Calculated properties

SiH₂I₂ on Co/Si-terminated CoSi(100) with 8.5 preadsorbed Cl atoms/nm², A = 1.17 nm² | r2SCAN+rVV10//rev-vdW-DF2 (remark: the slab's lower magnetic state isn't used; a rough estimate, and no saddle) | E_pen through the adlayer (relative to the gas phase) 0.94 eV
SiH3N(CH3)2 adsorbed on Si-terminated C54-TiSi2(111) precovered with 3.9 (Cp) per nm², A = 1.82 nm² | rev-vdW-DF2 (remark: the layer has a lower arrangement that the search missed; a rough estimate, and no saddle; the path's top lies elsewhere) | E_pen through the adlayer (relative to the gas phase) 1.40 eV
SiH₃CH₃* on Si-terminated NbSi₂(101̄2) precovered by CH₃O* at 7.8 nm⁻², A = 1.53 nm² | optB88-vdW//rev-vdW-DF2 (remark: a rough estimate, and no saddle; the path's top lies elsewhere) | E_pen through the adlayer (relative to the gas phase) 0.43 eV
N₂O on acac-precovered Ir(111) (3.1 acac/nm²), 1.61 nm² cell, acac: acetylacetonate | rev-vdW-DF2 (remark: the layer has a lower arrangement that the search missed; the search may have missed a lower arrangement of the layer; a rough estimate, and no saddle) | E_pen through the adlayer (relative to the gas phase) 0.25 eV
SiH₃N(CH₃)₂ on NiSi(111) (Ni/Si termination) precovered by N,N′-dimethylacetamidinate at 1.9 per nm², 1.54 nm² cell, Me-amd: N,N'-dimethylacetamidinate | r2SCAN+rVV10//rev-vdW-DF2 (remark: the search may have missed a lower arrangement of the layer; a rough estimate, and no saddle) | E_pen through the adlayer (relative to the gas phase) 0.25 eV
adsorbed MoF₆ on Mo(321) with preadsorbed CO at 7.2 per nm², A = 1.11 nm² | RPBE//rev-vdW-DF2 (remark: a rough estimate, and no saddle; the path's top lies elsewhere) | E_pen through the adlayer (relative to the gas phase) 0.58 eV
SiH₃CH₃ adsorbed on the Si-terminated TaSi₂(101̄2) surface pre-covered by 6.5 I nm⁻², A = 1.53 nm² | RPBE//rev-vdW-DF2 (remark: a rough estimate, and no saddle; the path's top lies elsewhere) | E_pen through the adlayer (relative to the gas phase) 2.65 eV